Simulation summary

Q: What does HSE06 ΔSCF on r²SCAN+rVV10 geometries give for a Cl atom (bonded to Cl, and to Hf of the surface; accepting an H bond from O) of intact adsorbed Cl2 on surface-hydroxylated m-HfO2(001) (7.6 OH_br/nm²) (adsorbate coverage of 0.95 per nm²) (remark: its lab check passed, but had no case like this; less sure, as electrons probably drifted into a level that the hole pulls down)?
A: The BE(Cl 2p3/2) relative to E_vac of the surface prior to adsorption (single-line experimental calibration) is 206.15 eV.